Calculated properties

With HSE06-D3(BJ)//r2SCAN+rVV10, we obtain for the reaction O-H* + Mo(NtBu)2(NMe2)2 → O-Mo(NtBu)2(NMe2)* + HNMe2 (Mo(NtBu)2(NMe2)2 = bis(tert-butylimido)bis(dimethylamido)molybdenum) at a full inhibitor layer of bis(dimethylamino)dimethylsilane (bound by SiMe2(NMe2)2 + H* → SiC4H12N* + C2H7N; 1.8 per nm²) on OH-terminated amorphous Al2O3 (7.2 OH nm⁻²) (1.11 nm² periodic slab model) (remark: not checked against measurements; one patch of a glass that a learned potential made; the slab has a lower form) a ΔE_rxn (separated reactants → adsorbed products) of -0.03 eV.
Calculations on ZrCl⁺ formation from gas-phase ZrCl2 (e⁻ + ZrCl2 → ZrCl⁺ + Cl + 2e⁻) with ωB97M-V//ωB97X-D3(BJ) (remark: not checked against measurements) yield a thermodynamic threshold (T = 0 K) of 11.88 eV.
Calculations on an O atom (bonded to C; one of 3 alike) of intact adsorbed W(CO)6 on pristine ruthenium (0001) substrate (adsorbed at an areal density of 0.99/nm²) with r2SCAN on r2SCAN+rVV10 geometries (remark: at best metastable, as a reacted form is lower) yield a ground-state Bader charge of O of -1.12 e and a spread of the O 1s initial-state shifts across like atoms (highest minus lowest) of 0.32 eV.
Calculations on V_O with added N near the a-HfO2/a-In2O3 interface (1.3 Å from interface 1 on the amorphous In2O3 side) with TASK (remark: one site in one model; one charge is only metastable; the glass itself may hold the carrier; includes a wider rearrangement of the stack; an unsure charge correction; the same calculation in HSE06 missed its lab check) yield a defect level (+3/+2) above EV of a-In2O3 of 2.40 eV.
With ωB97M-V//ωB97X-D3(BJ), we obtain for the gas-phase dissociative ionization e⁻ + InMe2(SH) → InMe2⁺ + SH + 2 e⁻ (remark: not checked against measurements) a thermodynamic threshold (T = 0 K) of 9.24 eV.
Calculations on AuIn2 (Fm-3m) with RPBE + Boltzmann transport with electron-phonon scattering (remark: the same calculation in r2SCAN missed its lab check on Hall coefficients for a constant mean free path) yield an ordinary RH at 295 K (low-field limit, negative if electron-like) of 0.698 ×10⁻¹⁰ m³/C and a μ_Hall (T = 295 K, e-ph scattering only) of 7.1 cm2/V·s.
With r2SCAN + T-matrix and Boltzmann transport, we obtain for a Fe-for-In substitution in GaInZnO4 (R3m) (direction-averaged, ordered cell, neutral charge state with 5 unpaired electrons, n_def = 1×10^20 cm^-3) (remark: this method missed its lab check; leaves out scattering by the defect's spin or reorientation; the real, disordered material conducts heat much less well) a κph at T = 200 K of 40.1 W/m-K, a κph at T = 400 K of 16.6 W/m-K and a κph at T = 600 K of 10.5 W/m-K.
With transition-state theory on r2SCAN+rVV10, we obtain for the reaction BuSH → C4H9S* + H* (by C-H scission; BuSH = butanethiol) on clean (110) surface of molybdenum (supercell area 1.12 nm², p_gas = 10 Pa) (remark: this method missed its lab check on sticking probabilities; assumes that the H is carried off; with estimated vibrations) a lg(r_net / s⁻¹) per site, competing pathways excluded, T = 150 °C of 4.4, a lg(r_net / s⁻¹) per site, competing pathways excluded, T = 250 °C of 4.4, a lg(r_net / s⁻¹) per site, competing pathways excluded, T = 350 °C of 4.3 and a lg(r_net / s⁻¹) per site, competing pathways excluded, T = 450 °C of 4.3.